r²SCAN+rVV10 gives monolayer Mo0.5W0.5Se2 stacked on monolayer MoSe2 a binding energy of 17.31 meV/Å², a spacing of 3.547 Å and an interface dipole of 0.008 eV. a dielectric-dependent hybrid with spin–orbit coupling predicts that the interface of SrTiO3 with KTa0.5Sb0.5O3, coherently strained to (001)-oriented SrTiO3 (remark: this method failed a lab check: barrier for electrons) has an electron barrier from the first layer into the second of 1.122 eV. r²SCAN predicts that a BaSi6 contact to Si (001), with interfacial Hf has an interface energy of 0.36 J/m². r²SCAN+rVV10 with HSE06 band edges gives a Ba3P2O8 (0001)/AlGaAs2 (100) [zincblende (110)] stack a valence offset (film less substrate) of -0.47 eV and a conduction offset (film less substrate) of 4.84 eV. r²SCAN with HSE06 band edges gives an YPb3 contact to GaN (10-10) (remark: this method failed its lab check) an electron barrier of 0.85 eV and a hole barrier of 2.30 eV. r²SCAN+rVV10 with dielectric-dependent hybrid r²SCAN band edges predicts that an AgI (110)/InGaSb2 (100) [zincblende (110)] stack (remark: not checked against measurements) has a valence offset (film less substrate) of -1.67 eV and a conduction offset (film less substrate) of 1.24 eV. HSE gives Pt_Ti substitutional defect at the C54 TiSi2(311)/Si(111) interface (1.3×10¹⁴/cm²) (remark: another sort of site lies lower; the contact is strongly strained; an idealized interface; the same calculation in r2SCAN failed its lab check) an energy relative to the main interface site (in place of Si, in the first atomic layer of Si) of -0.85 eV, an energy relative to the main interface site (in place of Ti, in the first atomic layer of C54-TiSi2) of 0.00 eV and an energy relative to the main interface site (in place of Ti, in the interior of C54-TiSi2) of 1.49 eV. r²SCAN+rVV10 predicts that SrBiO3 (10-1) with a TaAs (101) overlayer (remark: this method failed a lab check: work of separation) has a work of separation of 3.80 J/m². r²SCAN+rVV10 predicts that Mg2Ge (110) with an YF3 (010) overlayer has a work of separation of 0.88 J/m², a shortest distance across of 1.99 Å and an interface dipole of -0.74 eV. r²SCAN gives Sn4As3 on GaN(0001) an interface energy of 1.63 J/m². dielectric-dependent PBE0 predicts that the a-Y0.6La0.4O1.5–4H-SiC interface (remark: a learned potential made the glass) has a calculated insulator gap of 5.336 eV. r²SCAN predicts that Al in place of Si at the interface of NiSi(212) on Si(001) (1.69×10¹⁴ per cm²) (remark: a nearly equal site gives another shift; an idealized interface; this method failed its lab check) has an electron barrier of 0.62 eV and a hole barrier of 0.16 eV. r²SCAN+rVV10 predicts that cubic GaN (110) with a SrTa2O6 (100) overlayer has a work of separation of 1.42 J/m², a shortest distance across of 1.86 Å and an interface dipole of -0.80 eV. r²SCAN+rVV10 with HSE06 band edges gives Sn(100) on Hf-ended SrHfO3(101) (orthorhombic perovskite structure) an electron barrier of 2.28 eV. r²SCAN gives a ZrB2 contact to AlGaAs2 (001) an interface energy of 1.32 J/m². r²SCAN gives a VSb2 contact to Si (001) an interface energy of 0.81 J/m².